We ran GGA-PBEsol on orthorhombic Hf₃Fe (space group Cmcm) and found that its DOS within ~0.2 eV of E_F is 1.088 states/eV per atom. When tetragonal Lu₃PdNi₂ (space group P4/mmm) (+2% biaxial strain parallel to (100), zero out-of-plane strain) is calculated with MS0, the DOS within ~0.2 eV of E_F is 0.628 states/eV per atom. When HfZrCo2Zn2 (space group Amm2) (+3% shear strain between [010] and [100]) is calculated with DFT-LDA, the DOS within ~0.2 eV of E_F is 0.568 states/eV per atom. We ran GGA-PBEsol on monoclinic ScBN₂ (space group C2/m) (uniaxially strained by -2% along [100]) and found that its DOS within ~0.2 eV of E_F is 0.088 states/eV per atom, its strain-induced change in total energy is 4.202 meV per atom and its applied uniaxial stress (σ > 0 for tension) is -7.589 GPa. When rhombohedral Ta₂Co₃Cu (space group R3̄m) is calculated with GGA-PBEsol, the DOS within ~0.2 eV of E_F is 1.055 states/eV per atom, the G_Hill is 122.4 GPa, the Young's modulus (Voigt–Reuss–Hill average) is 317.0 GPa, the single-crystal elastic constant C11 is 441.2 GPa, the single-crystal elastic constant C12 is 163.5 GPa and the single-crystal elastic constant C13 is 165.1 GPa. We ran GGA-PBEsol on rhombohedral AlBSb₂ (space group R3m) and found that its DOS within ~0.2 eV of E_F is 0.059 states/eV per atom. When tetragonal BaYRe₄P₄ (space group P4/mmm) (under an applied pressure of 3 GPa) is calculated with HSE12s, the DOS within ~0.2 eV of E_F is 0.373 states/eV per atom, the G_Hill is 42.45 GPa, the Young's modulus (Voigt–Reuss–Hill average) is 115.4 GPa, the single-crystal elastic constant C11 is 319.9 GPa, the single-crystal elastic constant C12 is 79.41 GPa and the single-crystal elastic constant C13 is 82.67 GPa. When tetragonal Ba₂AgAu₄Sb₃ (space group P4̄m2) (uniaxially strained by +2.25% along [110]) is calculated with MVS, the DOS within ~0.2 eV of E_F is 0.258 states/eV per atom.